Computed values

DFT (r2SCAN) gives magnesium at the germanium position (Mg(Ge)) in chalcopyrite CdGeAs2 (10% Mg-doped) a unit-cell parameter a of 5.971 angstrom, a lattice parameter c of 11.42 angstrom, a mean dopant-site bond length (CN = 4) of 2.572 angstrom and a volume change per atom of 0.774 %.